Simulation summary

PBE+D3(BJ) gives neutral V_Se (site 1 of 3) in ZrHf₃S₅Se₃ (space group No. 8) (periodic cell with 24 atoms) a mean outward shift of the defect site's first shell of neighbours of 0.036 Å and a largest shift of a host atom of 0.060 Å.